Calculated properties

Formula	System	Functional	Remark	Infrared intensity (per cell, field normal to the surface) [km/mol]
α-cristobalite SiO2(101) with 4.9 single silanols per nm²	band of the antisymmetric Si-O stretch of O bonded to two Si (one mode per cell) at the reacting site after the step O-SiMe3* + Si2Cl6 → O-Si(SiCl3)Cl2* + SiMe3Cl (earlier: SiMe3(NMe2) binds at O-H and loses NMe2 as HNMe2; SiCl3 = trichlorosilyl), 1.6 nm² cell	rev-vdW-DF2	not checked against measurements; the product may have lower forms	370